Cu2NiCo2 (0 0 1) surface (Immm), slab thickness = 18.6 Å | GGA-PBEsol | total magnetic moment per atom 0.76 μB/atom
Si3Ge5 (P-43m) | GFN1-xTB (tight binding) | maximum zone-centre vibrational frequency of the computational cell 326.7 cm-1 | mixing energy relative to Ge and Si in the Fd-3m structure -46.92 meV atom⁻¹
Ti3CN2 (0 0 1) surface (Immm), slab thickness = 18.2 Å | PET-OMat-S (machine-learned potential) | surface energy σ 2.47 J/m²
GdEuO2 (R3m), (11-20) surface, 7.7 Å film | GGA-PBE | total magnetic moment per atom 3.50 μB/atom